First-principles data

Formula; Symmetry; Method; V/N [Å³/atom]
Na2HfTe3; C2/m; r²SCAN+rVV10; 29.2
Y2Pt5Zn5; Pmmm; DFT-r2SCAN; 17.1
CaRe3(OH)3S4·3H2O; P-3; r²SCAN+rVV10; 12.0
ZrV4Mn5; P4/mmm; DFT-r2SCAN; 14.5
La4CoPt; C2/c; DFT-r2SCAN; 29.8
Sr2MgUS5; Cmc2_1; DFT-r2SCAN; 24.5
TlFePuO6; P-31c; DFT-r2SCAN; 12.9
TlYV2O8; I-4m2; DFT-r2SCAN; 13.2
Y2CoSi; Amm2; DFT-r2SCAN; 21.7
Th2CuSi3; P-6m2; DFT-r2SCAN; 20.2
SrIrGa3; Cmcm; DFT-r2SCAN; 20.0
ordered Cs0.5Li0.5YS2; Cmcm; r²SCAN+rVV10; 24.5